First-principles data

Within r2SCAN meta-GGA, the (1 0 1) surface plane of SrCu2(SeO3)2Cl2 (space group P2_1) (CuCl termination above SeO) is found to have an atom-projected moment m of the Cu atoms closest to the surface of 0.61 Bohr magnetons.

The (0 0 1) surface plane of CrOF (space group Pmmn) (F termination above Cr) was studied in r²SCAN+U+rVV10, where its atom-projected moment m of the Cr atoms closest to the surface equals 2.45 Bohr magnetons.

Within r2SCAN meta-GGA, the (0 0 1) surface plane of CoIr3 (space group C2/m) (a half-occupied layer of Co termination above Ir) is found to have an atom-projected moment m of the Co atoms closest to the surface of 2.21 Bohr magnetons.

The (001) surface of NaPr2OsO6 (space group P21/c) (ending in half a plane of Pr over O) was studied in r2SCAN meta-GGA (remark: 4f moments left out), where its atom-projected moment m of the Os atoms closest to the surface equals 1.31 Bohr magnetons.

The (0 0 1) surface plane of Ba3CaIr2O9 (space group C2/c) (a half-occupied layer of BaO3 termination above Ir, BaO3, Ca, BaO3, Ir, BaO3 and Ir) was studied in r2SCAN meta-GGA, where its atom-projected moment m of the Ir atoms closest to the surface equals 0.90 Bohr magnetons.

The (1 1 0) surface plane of ZnRuO4 (space group P2/c) (O termination above O) was studied in r2SCAN meta-GGA, where its atom-projected moment m of the Ru atoms closest to the surface equals 0.28 Bohr magnetons.

Within r²SCAN+U, the (0 0 1) surface plane of K2Ni(H2P2O7)2·2H2O (space group P-1) (O termination above H, O and HO) is found to have an atom-projected moment m of the Ni atoms closest to the surface of 1.74 Bohr magnetons.

The (0 1 0) surface plane of kagome-staircase Ni3V2O8 (a half-occupied layer of NiO2 termination above NiVO2) was studied in r²SCAN+U, where its atom-projected moment m of the Ni atoms closest to the surface equals 1.55 Bohr magnetons.

The (10-10) surface of Tb6FeBi2 (space group P-62m) (ending in Tb over Bi and Tb) was studied in r²SCAN+rVV10 (remark: 4f moments left out), where its atom-projected moment m of the Fe atoms closest to the surface equals 2.58 Bohr magnetons.

The (001) surface of MnFeGa (space group Pnma) (ending in Mn over Ga) was studied in r2SCAN meta-GGA, where its atom-projected moment m of the Mn atoms closest to the surface equals 3.93 Bohr magnetons and its atom-projected moment m of the Fe atoms closest to the surface equals 2.78 Bohr magnetons.

Within r²SCAN+U, the (131) surface of LiLa4NiO8 (space group Cmmm) (ending in half a plane of O over 2 La) is found to have an atom-projected moment m of the Ni atoms closest to the surface of 0.89 Bohr magnetons.

The (1 1 -3) surface plane of double perovskite La2ZnIrO6 (O termination above 3 O) was studied in r2SCAN meta-GGA, where its atom-projected moment m of the Ir atoms closest to the surface equals 0.42 Bohr magnetons.

Within r2SCAN meta-GGA, the (1 1 1) surface plane of MnSnSb (space group Fmmm) (Sb termination above Mn) is found to have an atom-projected moment m of the Mn atoms closest to the surface of 4.14 Bohr magnetons.

The (1 1 0) surface plane of FeSi-type MnSi (Si termination above MnSi) was studied in r2SCAN meta-GGA, where its atom-projected moment m of the Mn atoms closest to the surface equals 2.73 Bohr magnetons.

Within r²SCAN+U, the (01-12) surface of BaNi3V2O8(OH)2 (space group R-3m) (ending in H over half a plane of Ni and O) is found to have an atom-projected moment m of the Ni atoms closest to the surface of 1.57 Bohr magnetons.

Within r2SCAN meta-GGA, the (01-12) surface of Ni3(O2)4 (space group R-3) (ending in half a plane of NiO2 over O) is found to have an atom-projected moment m of the Ni atoms closest to the surface of 0.59 Bohr magnetons.

The (1 1 -1) surface plane of β-K2AgF4 (KF termination above F, F, KF and 2 Ag) was studied in r2SCAN meta-GGA, where its atom-projected moment m of the Ag atoms closest to the surface equals 0.55 Bohr magnetons.

The (1 0 0) surface plane of C1b MnRhSb (a half-occupied layer of Rh termination above MnSb) was studied in r2SCAN meta-GGA, where its atom-projected moment m of the Mn atoms closest to the surface equals 4.05 Bohr magnetons.

The (1 1 1) surface plane of CuPO3F (space group P-1) (OF termination above Cu) was studied in r2SCAN meta-GGA, where its atom-projected moment m of the Cu atoms closest to the surface equals 0.65 Bohr magnetons.

The (10-1) surface of CuMnTe4 (space group P2/m) (ending in half a plane of Cu over Te) was studied in r²SCAN+rVV10, where its atom-projected moment m of the Mn atoms closest to the surface equals 3.44 Bohr magnetons.

The (0 0 1) surface plane of AgV2(P2O7)2 (space group P-1) (a half-occupied layer of AgV termination above O) was studied in r2SCAN meta-GGA, where its atom-projected moment m of the V atoms closest to the surface equals 1.30 Bohr magnetons.

Within r²SCAN+U, the (0 1 0) surface plane of SrFe(PO4)F2 (space group P2_1/c) (O termination above Sr) is found to have an atom-projected moment m of the Fe atoms closest to the surface of 4.01 Bohr magnetons.

Within r2SCAN meta-GGA, the (01-12) surface of GaRuF6 (space group R-3) (ending in F over 2 F) is found to have an atom-projected moment m of the Ru atoms closest to the surface of 0.58 Bohr magnetons.

Within r2SCAN meta-GGA, the (1 0 0) surface plane of Sc3Co2Ge3 (space group Cmcm) (Sc3Co2Ge3 termination above Sc3Co2Ge3) is found to have an atom-projected moment m of the Co atoms closest to the surface of 1.63 Bohr magnetons.

Within r2SCAN meta-GGA, the (0001) surface of FeNi3 (space group P63/mmc) (ending in FeNi3 over FeNi3) is found to have an atom-projected moment m of the Fe atoms closest to the surface of 3.22 Bohr magnetons and an atom-projected moment m of the Ni atoms closest to the surface of 0.83 Bohr magnetons.

Within r²SCAN+rVV10, the (11-1) surface of C8H8Br2CoN2S2 (space group C2/c) (ending in H over H and C) is found to have an atom-projected moment m of the Co atoms closest to the surface of 2.37 Bohr magnetons.

Within r²SCAN+U, the (0001) surface plane of Al4Cr2O9 (space group P-3c1) (Al termination above 3 O) is found to have an atom-projected moment m of the Cr atoms closest to the surface of 2.32 Bohr magnetons.

Within r²SCAN+U, the (1 0 0) surface plane of Mg2NiTa2O8 (space group C2/c) (a half-occupied layer of Ni termination above O) is found to have an atom-projected moment m of the Ni atoms closest to the surface of 1.58 Bohr magnetons.

The (1 0 -1) surface plane of α-Sr2Cu(BO3)2 (O (out of BO) termination above Sr, B (out of BO) and O) was studied in r2SCAN meta-GGA, where its atom-projected moment m of the Cu atoms closest to the surface equals 0.55 Bohr magnetons.

Within r2SCAN meta-GGA, the (2 -1 1) surface plane of CrV3Se6 (space group P-1) (3 Se termination above CrV3) is found to have an atom-projected moment m of the Cr atoms closest to the surface of 3.40 Bohr magnetons.

The (0 0 1) surface plane of Ba2MnO3 (space group C2/c) (O termination above Ba) was studied in r²SCAN+U, where its atom-projected moment m of the Mn atoms closest to the surface equals 3.84 Bohr magnetons.

The (100) surface of Co2TiSi (space group Fm-3m) (ending in half a plane of Co over TiSi) was studied in r2SCAN meta-GGA, where its atom-projected moment m of the Co atoms closest to the surface equals 1.10 Bohr magnetons.